{"formula": "cassiterite (SnO2)", "case": "(310) face", "xc": "r²SCAN+rVV10", "E_surf [J m⁻²]": 1.88}
{"formula": "tetragonal Li2SnGeS4", "sg": "I-42m, #121", "case": "carriers: holes", "xc": "HSE06 with spin-orbit coupling where it matters, at 300 K", "valence-band DOS effective mass md* from HSE06 [mₑ]": 1.29}